DFT results

Calculations on hydrogenation of the surface acac ligand to Hacac* by CH3OH*, leaving CH3O*, on Ir(211) (Hacac: acetylacetone (enol), acac: acetylacetonate) with harmonic transition-state theory on rev-vdW-DF2 (remark: this method missed its lab check on barriers) yield a log10 of the forward rate constant in s⁻¹ (200 °C, per site at unit coverages) of 7.1, a log10 of the forward rate constant in s⁻¹ (300 °C, per site at unit coverages) of 8.0, a log10 of the forward rate constant in s⁻¹ (400 °C, per site at unit coverages) of 8.6 and a log10 of the backward rate constant in s⁻¹ (300 °C, per site at unit coverages) of 7.5.
With harmonic transition-state theory on rev-vdW-DF2, we obtain for the surface reaction Cu(acac)2(ads) → Cu(acac)(ads) + acac(ads) on Cu(111) (acac: acetylacetonate) (remark: this method missed its lab check on barriers) a log10 of the forward rate constant in s⁻¹ (200 °C) of 11.4, a log10 of the forward rate constant in s⁻¹ (300 °C) of 11.6, a log10 of the forward rate constant in s⁻¹ (400 °C) of 11.7, a log10 of the backward rate constant in s⁻¹ (300 °C, per site at unit coverages) of 11.0 and a log10 of the reaction probability per collision from the gas (300 °C) of 0.0.
With harmonic transition-state theory on r²SCAN+rVV10//rev-vdW-DF2, we obtain for the SiHF2_ads → SiF2_ads + H_ads step on the Ru/Si-terminated surface of CsCl-type RuSi(110) (remark: the same calculation in rev-vdW-DF2 missed its lab check on barriers) a log10 of the forward rate constant in s⁻¹ (200 °C) of 7.9, a log10 of the forward rate constant in s⁻¹ (300 °C) of 8.9, a log10 of the forward rate constant in s⁻¹ (400 °C) of 9.7 and a log10 of the backward rate constant in s⁻¹ (300 °C, per site at unit coverages) of 10.3.
Calculations on the reaction Co(CO)3(NO)* → Co(CO)3* + NO* on Al/Co-terminated CoAl(110) with harmonic transition-state theory on RPBE//rev-vdW-DF2 (remark: the program warned about an electronic state; no saddle was found on the path) yield a log10 of the forward rate constant in s⁻¹ (200 °C) of 12.4, a log10 of the forward rate constant in s⁻¹ (300 °C) of 12.6, a log10 of the forward rate constant in s⁻¹ (400 °C) of 12.8, a log10 of the backward rate constant in s⁻¹ (300 °C, per site at unit coverages) of 3.2 and a log10 of the reaction probability per collision from the gas (300 °C) of 0.0.
Calculations on the reaction Co(Me-amd)* → Co(CH3NC(CH3)NCH2)* + H* on Co(0001) (Me-amd: N,N'-dimethylacetamidinate) with harmonic transition-state theory on r²SCAN+rVV10//rev-vdW-DF2 (remark: the same calculation in rev-vdW-DF2 missed its lab check on barriers) yield a log10 of the forward rate constant in s⁻¹ (200 °C) of 8.6, a log10 of the forward rate constant in s⁻¹ (300 °C) of 9.4, a log10 of the forward rate constant in s⁻¹ (400 °C) of 10.0 and a log10 of the backward rate constant in s⁻¹ (300 °C, per site at unit coverages) of 3.9.
Calculations on the reaction CH3O* → CH3* + O* on Al/Ni-terminated NiAl(110) with harmonic transition-state theory on RPBE//rev-vdW-DF2 yield a log10 of the forward rate constant in s⁻¹ (200 °C) of -2.1, a log10 of the forward rate constant in s⁻¹ (300 °C) of 0.6, a log10 of the forward rate constant in s⁻¹ (400 °C) of 2.4 and a log10 of the backward rate constant in s⁻¹ (300 °C, per site at unit coverages) of -0.4.
With harmonic transition-state theory on RPBE//rev-vdW-DF2, we obtain for SiBr3CH3* → SiBr2CH3* + Br* on Si-terminated TiSi(210) (b < c < a) (remark: the reactant is unbound in this method, so this means little) a log10 of the forward rate constant in s⁻¹ (200 °C) of 9.9, a log10 of the forward rate constant in s⁻¹ (300 °C) of 10.4 and a log10 of the forward rate constant in s⁻¹ (400 °C) of 10.7.
With harmonic transition-state theory on r²SCAN+rVV10//rev-vdW-DF2, we obtain for adsorbed Ta(CH3)F4 + adsorbed H → adsorbed TaF4 + adsorbed CH4 on Al-terminated Al3Ta(110) (remark: the same calculation in rev-vdW-DF2 missed its lab check on barriers; a lower minimum lies just before the saddle) a log10 of the forward rate constant in s⁻¹ (200 °C, per site at unit coverages) of 7.1, a log10 of the forward rate constant in s⁻¹ (300 °C, per site at unit coverages) of 8.1 and a log10 of the forward rate constant in s⁻¹ (400 °C, per site at unit coverages) of 8.8.
Calculations on the reaction Rh(acac)2* → Rh(CH3C(O)CHC(CH2)O)(acac)* + H* on Si-terminated MnP-type RhSi(011) (axes b < a < c) (acac: acetylacetonate) with harmonic transition-state theory on RPBE//rev-vdW-DF2 yield a log10 of the forward rate constant in s⁻¹ (200 °C) of 3.0, a log10 of the forward rate constant in s⁻¹ (300 °C) of 4.5, a log10 of the forward rate constant in s⁻¹ (400 °C) of 5.6 and a log10 of the backward rate constant in s⁻¹ (300 °C, per site at unit coverages) of 9.0.
With harmonic transition-state theory on rev-vdW-DF2, we obtain for the reaction MoH2(cyclo[C(CHCH3)CHCHCHCH])(EtCp)* → MoH2(EtCp)* + cyclo[C(CHCH3)CHCHCHCH]* on Mo(110) (remark: this method missed its lab check on barriers) a log10 of the forward rate constant in s⁻¹ (200 °C) of 10.4, a log10 of the forward rate constant in s⁻¹ (300 °C) of 10.9, a log10 of the forward rate constant in s⁻¹ (400 °C) of 11.2 and a log10 of the backward rate constant in s⁻¹ (300 °C, per site at unit coverages) of 7.9.
Calculations on the splitting of surface-bound NH into hydrogen and nitrogen adatoms on the (111) face of rhodium already carrying 6.0 NH per square nanometer (surface cell area 1.01 nm²) with harmonic transition-state theory on RPBE//rev-vdW-DF2 (remark: the layer rearranges into a higher form than its reference, and a lower one may exist) yield a log10 of the forward rate constant in s⁻¹ (200 °C) of 2.1, a log10 of the forward rate constant in s⁻¹ (300 °C) of 4.1, a log10 of the forward rate constant in s⁻¹ (400 °C) of 5.5 and a log10 of the backward rate constant in s⁻¹ (300 °C, per site at unit coverages) of 4.0.
With harmonic transition-state theory on rev-vdW-DF2, we obtain for CH3N(CH3)CH2CHN(CH3)CH3_ad → CH3N(CH3)CHCHN(CH3)CH3_ad + H_ad on δ-Ni2Si (100) (Ni-terminated, axes b < a < c) (remark: this method missed its lab check on barriers) a log10 of the forward rate constant in s⁻¹ (200 °C) of 5.5, a log10 of the forward rate constant in s⁻¹ (300 °C) of 7.0, a log10 of the forward rate constant in s⁻¹ (400 °C) of 8.0 and a log10 of the backward rate constant in s⁻¹ (300 °C, per site at unit coverages) of 6.4.
With harmonic transition-state theory on rev-vdW-DF2, we obtain for the elementary step SiH3Cl* → SiH3* + Cl* on the Si termination of C54-TiSi2(111) at 8.8 nm⁻² Si precoverage (surface cell area 1.36 nm²) (remark: this method missed its lab check on clean surfaces' barriers) a log10 of the forward rate constant in s⁻¹ (200 °C) of 5.2, a log10 of the forward rate constant in s⁻¹ (300 °C) of 6.2, a log10 of the forward rate constant in s⁻¹ (400 °C) of 7.0, a log10 of the backward rate constant in s⁻¹ (300 °C, per site at unit coverages) of 2.4 and a log10 of the reaction probability per collision from the gas (300 °C) of -6.2.
Calculations on the reaction HBr* → Br* + H* on Si-terminated hexagonal MoSi2(10-11) with harmonic transition-state theory on rev-vdW-DF2 (remark: this method missed its lab check on barriers) yield a log10 of the forward rate constant in s⁻¹ (200 °C) of 11.6, a log10 of the forward rate constant in s⁻¹ (300 °C) of 11.6, a log10 of the forward rate constant in s⁻¹ (400 °C) of 11.6 and a log10 of the reaction probability per collision from the gas (300 °C) of -0.5.
With harmonic transition-state theory on r²SCAN+rVV10//rev-vdW-DF2, we obtain for the loss of SiCl3 from cyclo[C(CH2CH3)(SiCl3)CHCHCHCH](a) to give EtCp(a) + SiCl3(a) on NiSi (Ni/Si-terminated (111) surface) (remark: the same calculation in rev-vdW-DF2 missed its lab check on barriers; a lower path, on which other bonds change too, may exist) a log10 of the forward rate constant in s⁻¹ (200 °C) of -8.2, a log10 of the forward rate constant in s⁻¹ (300 °C) of -4.0, a log10 of the forward rate constant in s⁻¹ (400 °C) of -1.1, a log10 of the backward rate constant in s⁻¹ (300 °C, per site at unit coverages) of -16.4 and a log10 of the reaction probability per collision from the gas (300 °C) of -6.1.
With harmonic transition-state theory on r²SCAN+rVV10//rev-vdW-DF2, we obtain for NH2N(ads) → NHN(ads) + H(ads) on the Ru(10-11) surface (remark: the same calculation in rev-vdW-DF2 missed its lab check on barriers) a log10 of the forward rate constant in s⁻¹ (200 °C) of 5.5, a log10 of the forward rate constant in s⁻¹ (300 °C) of 6.6, a log10 of the forward rate constant in s⁻¹ (400 °C) of 7.4 and a log10 of the backward rate constant in s⁻¹ (300 °C, per site at unit coverages) of -0.5.
With harmonic transition-state theory on r²SCAN+rVV10//rev-vdW-DF2, we obtain for the splitting of adsorbed CH3C(C)CH into adsorbed CH2C(C)CH and one hydrogen adatom on the nitrogen-terminated (10-11) plane of epsilon-phase TaN (remark: the same calculation in rev-vdW-DF2 missed its lab check on barriers) a log10 of the forward rate constant in s⁻¹ (200 °C) of 0.5, a log10 of the forward rate constant in s⁻¹ (300 °C) of 2.5, a log10 of the forward rate constant in s⁻¹ (400 °C) of 3.9 and a log10 of the backward rate constant in s⁻¹ (300 °C, per site at unit coverages) of 1.2.
With harmonic transition-state theory on optB88-vdW//rev-vdW-DF2, we obtain for the reaction CH3C(CH)CH2* → CH2C(CH)CH2* + H* on Al/Ir-terminated IrAl(110) (remark: the same calculation in rev-vdW-DF2 missed its lab check on barriers) a log10 of the forward rate constant in s⁻¹ (200 °C) of 4.1, a log10 of the forward rate constant in s⁻¹ (300 °C) of 5.5, a log10 of the forward rate constant in s⁻¹ (400 °C) of 6.6 and a log10 of the backward rate constant in s⁻¹ (300 °C, per site at unit coverages) of 8.4.
With harmonic transition-state theory on rev-vdW-DF2, we obtain for the reaction COOH* → CO* + OH* on Si-terminated PtSi(011) (axes b < a < c) (remark: this method missed its lab check on barriers) a log10 of the forward rate constant in s⁻¹ (200 °C) of 6.1, a log10 of the forward rate constant in s⁻¹ (300 °C) of 7.2, a log10 of the forward rate constant in s⁻¹ (400 °C) of 8.0 and a log10 of the backward rate constant in s⁻¹ (300 °C, per site at unit coverages) of -0.8.
With harmonic transition-state theory on optB88-vdW//rev-vdW-DF2, we obtain for the reaction CH3CH2C* → CH3CHC* + H* on Ni(111) (remark: the same calculation in rev-vdW-DF2 missed its lab check on barriers) a log10 of the forward rate constant in s⁻¹ (200 °C) of 4.7, a log10 of the forward rate constant in s⁻¹ (300 °C) of 6.1, a log10 of the forward rate constant in s⁻¹ (400 °C) of 7.1 and a log10 of the backward rate constant in s⁻¹ (300 °C, per site at unit coverages) of 6.7.
Calculations on the reaction Al(EtCp)(CH3)2* → Al(EtCp)(CH3)* + CH3* on Al-terminated RuAl(100) with harmonic transition-state theory on optB88-vdW//rev-vdW-DF2 (remark: the same calculation in rev-vdW-DF2 missed its lab check on barriers) yield a log10 of the forward rate constant in s⁻¹ (200 °C) of 3.3, a log10 of the forward rate constant in s⁻¹ (300 °C) of 5.1, a log10 of the forward rate constant in s⁻¹ (400 °C) of 6.4, a log10 of the backward rate constant in s⁻¹ (300 °C, per site at unit coverages) of 6.2 and a log10 of the reaction probability per collision from the gas (300 °C) of 0.0.
With harmonic transition-state theory on RPBE//rev-vdW-DF2, we obtain for CCN* → C2* + N* on the Si-terminated NbSi2(10-12) surface (remark: the surface itself rearranges) a log10 of the forward rate constant in s⁻¹ (200 °C) of 1.7, a log10 of the forward rate constant in s⁻¹ (300 °C) of 3.7, a log10 of the forward rate constant in s⁻¹ (400 °C) of 5.2 and a log10 of the backward rate constant in s⁻¹ (300 °C, per site at unit coverages) of 1.9.
With harmonic transition-state theory on optB88-vdW//rev-vdW-DF2, we obtain for SiF2I2* → SiF2I* + I* on the Si-terminated NiSi2(111) surface (remark: the same calculation in rev-vdW-DF2 missed its lab check on barriers) a log10 of the forward rate constant in s⁻¹ (200 °C) of 9.8, a log10 of the forward rate constant in s⁻¹ (300 °C) of 10.3, a log10 of the forward rate constant in s⁻¹ (400 °C) of 10.6, a log10 of the backward rate constant in s⁻¹ (300 °C, per site at unit coverages) of 0.6 and a log10 of the reaction probability per collision from the gas (300 °C) of -1.8.
Calculations on B–O bond scission of BO* to B* + O* over the Si termination of tetragonal WSi2(112) with harmonic transition-state theory on rev-vdW-DF2 (remark: this method missed its lab check on barriers; the surface itself rearranges; a lower path, on which other bonds change too, may exist; the barrier may be too low, as DFT didn't follow the whole path) yield a log10 of the forward rate constant in s⁻¹ (200 °C) of -4.5, a log10 of the forward rate constant in s⁻¹ (300 °C) of -1.5 and a log10 of the forward rate constant in s⁻¹ (400 °C) of 0.7.
With harmonic transition-state theory on optB88-vdW//rev-vdW-DF2, we obtain for the formation of iPr-amd* and SiI3* from SiI3N(C(CH3)(NCH(CH3)2))(CH(CH3)2)* on the CoSi2(111) surface terminated by Si atoms (iPr-amd: N,N'-diisopropylacetamidinate) (remark: the same calculation in rev-vdW-DF2 missed its lab check on barriers; a lower, chelated state may have been missed) a log10 of the forward rate constant in s⁻¹ (200 °C) of -8.8, a log10 of the forward rate constant in s⁻¹ (300 °C) of -5.1 and a log10 of the forward rate constant in s⁻¹ (400 °C) of -2.5.
Calculations on the reaction Ir(cyclo[C(CHCH3)CHCHCHCH])* → Ir* + cyclo[C(CHCH3)CHCHCHCH]* on Si-terminated IrSi(011) (axes b < a < c) with harmonic transition-state theory on r²SCAN+rVV10//rev-vdW-DF2 (remark: the same calculation in rev-vdW-DF2 missed its lab check on barriers; the saddle is mainly another motion than the bond's breaking) yield a log10 of the forward rate constant in s⁻¹ (200 °C) of -7.8, a log10 of the forward rate constant in s⁻¹ (300 °C) of -4.1, a log10 of the forward rate constant in s⁻¹ (400 °C) of -1.6 and a log10 of the backward rate constant in s⁻¹ (300 °C, per site at unit coverages) of 10.7.
Calculations on CH2OH* dissociation to HCHO* + H* on the TiN(100) surface exposing both N and Ti with harmonic transition-state theory on RPBE//rev-vdW-DF2 yield a log10 of the forward rate constant in s⁻¹ (200 °C) of 5.8, a log10 of the forward rate constant in s⁻¹ (300 °C) of 7.0, a log10 of the forward rate constant in s⁻¹ (400 °C) of 7.7 and a log10 of the backward rate constant in s⁻¹ (300 °C, per site at unit coverages) of 6.3.
With harmonic transition-state theory on optB88-vdW//rev-vdW-DF2, we obtain for SiBrI3* → SiBrI2* + I* on the Si-terminated TaSi2(10-12) surface (remark: the same calculation in rev-vdW-DF2 missed its lab check on barriers) a log10 of the forward rate constant in s⁻¹ (200 °C) of 11.2, a log10 of the forward rate constant in s⁻¹ (300 °C) of 11.4, a log10 of the forward rate constant in s⁻¹ (400 °C) of 11.6 and a log10 of the reaction probability per collision from the gas (300 °C) of -0.1.
With harmonic transition-state theory on RPBE//rev-vdW-DF2, we obtain for C2H5(ads) → C2H4(ads) + H(ads) on the Pt(111) surface a log10 of the forward rate constant in s⁻¹ (200 °C) of 4.8, a log10 of the forward rate constant in s⁻¹ (300 °C) of 6.1, a log10 of the forward rate constant in s⁻¹ (400 °C) of 7.1 and a log10 of the backward rate constant in s⁻¹ (300 °C, per site at unit coverages) of 5.4.
Calculations on the reaction Al(N(CH3)3)* → Al* + N(CH3)3* on Al-terminated θ-CuAl2(001) with harmonic transition-state theory on r²SCAN+rVV10//rev-vdW-DF2 (remark: the same calculation in rev-vdW-DF2 missed its lab check on barriers) yield a log10 of the forward rate constant in s⁻¹ (200 °C) of 8.0, a log10 of the forward rate constant in s⁻¹ (300 °C) of 8.9, a log10 of the forward rate constant in s⁻¹ (400 °C) of 9.6 and a log10 of the backward rate constant in s⁻¹ (300 °C, per site at unit coverages) of 7.8.